Simulation summary

PBE+D3(BJ) gives wurtzite ZnTe (No. 186) (under biaxial strain of +1.6% in the (0001) plane) an energy relative to the unstrained cell of 4.064 meV/atom and a mean in-plane stress, positive in tension of 1.607 GPa.
rigid-ion Morse (force field) predicts that rutile TiO2 (No. 136) (applied [100]–[001] shear of +2.25%) has an energy relative to the unstrained cell of 2.231 meV/atom and a shear stress of 3.030 GPa.
DFT (PBEsol) gives AlInO3 (No. 161) ((0001) plane strained biaxially by +1.6%, remaining dimensions unchanged) an energy relative to the unstrained cell of 7.824 meV/atom and a mean in-plane stress, positive in tension of 7.884 GPa.
DFT (PBE) gives ordered Si0.5Ge0.5 (No. 51) (applied [010]–[100] shear of +3.6%) an energy relative to the unstrained cell of 3.704 meV/atom and a shear stress of 1.500 GPa.
EAM (force field) predicts that Pt3NiAl4 (No. 146) (under biaxial strain of +2.4% in the (0001) plane) has an energy relative to the unstrained cell of 5.707 meV/atom and a mean in-plane stress, positive in tension of 2.505 GPa.
PET-MAD-S 1.6 (machine-learned potential) predicts that Hf2ZrTiO8 (No. 3) (under biaxial strain of -2% in the (001) plane) has an energy relative to the unstrained cell of 8.968 meV/atom and a mean in-plane stress, positive in tension of -5.268 GPa.
PET-OMat-S (machine-learned potential) predicts that AlBN2 (No. 160) (under biaxial strain of -1% in the (0001) plane) has an energy relative to the unstrained cell of 3.145 meV/atom and a mean in-plane stress, positive in tension of -6.037 GPa.
PET-MAD-S 1.6 (machine-learned potential) gives Ba2TiSnO6 (No. 123) (uniaxial [001] strain of +1.2%) an energy relative to the unstrained cell of 1.443 meV/atom and a uniaxial stress, positive in tension of 2.812 GPa.
PBE+D3(BJ) predicts that SnPtS2Se2 (No. 6) ((001) plane strained biaxially by +4.5%, remaining dimensions unchanged) has an energy relative to the unstrained cell of 47.08 meV/atom and a mean in-plane stress, positive in tension of 7.164 GPa.
DFT (PBE) predicts that AlHf2VO8 (No. 82) (under biaxial strain of +2.4% in the (001) plane) has an energy relative to the unstrained cell of 15.89 meV/atom and a mean in-plane stress, positive in tension of 9.735 GPa.
MACE-MPA-0+D3(BJ) (machine-learned potential) gives AuCuIn2O4 (No. 12) (uniaxial [100] strain of -1.6%) an energy relative to the unstrained cell of 1.850 meV/atom and a uniaxial stress, positive in tension of -2.443 GPa.
MACE-MPA-0 (machine-learned potential) gives Pt2NiCu3 (P-3m1) (+2% biaxial strain in the (0001) plane, other dimensions held) an energy relative to the unstrained cell of 13.62 meV/atom and a mean in-plane stress, positive in tension of 7.671 GPa.
PET-OMat-S (machine-learned potential) gives SmSbTe (P4/nmm) (+2.25% shear strain between [110] and [001]) an energy relative to the unstrained cell of 1.336 meV/atom and a shear stress of 0.652 GPa.
DFT (PBEsol) gives a sheet of ScBiSb2Te6 (+0.5% in-plane biaxial strain) an energy relative to the unstrained cell of 0.340 meV/atom and a mean in-plane stress, positive in tension of 0.350 N/m.
DFT (PBE) gives MgCd3Zn4O8 (No. 156) (uniaxial [0001] strain of -0.5%) an energy relative to the unstrained cell of 0.161 meV/atom and a uniaxial stress, positive in tension of -0.624 GPa.
DFT (LDA) predicts that CaCdF4 (No. 166) (under biaxial strain of +1.5% in the (10-10) plane) has an energy relative to the unstrained cell of 2.750 meV/atom and a mean in-plane stress, positive in tension of 2.352 GPa.